DFT results

wurtzite-stannite Cu2CdSnS4 by r2SCAN → rms displacement at 298 K (Cu, a) 0.135 Å, rms displacement at 298 K (Cu, b) 0.134 Å, rms displacement at 298 K (Cu, c) 0.129 Å, rms displacement at 298 K (Cd, a) 0.121 Å, rms displacement at 298 K (Cd, b) 0.127 Å, rms displacement at 298 K (Cd, c) 0.122 Å
LaCoC2 (space group Cc, no. 9) by r2SCAN → rms displacement at 298 K (La, a) 0.067 Å, rms displacement at 298 K (La, b) 0.067 Å, rms displacement at 298 K (La, c) 0.068 Å, rms displacement at 298 K (Co, a) 0.069 Å, rms displacement at 298 K (Co, b) 0.069 Å, rms displacement at 298 K (Co, c) 0.062 Å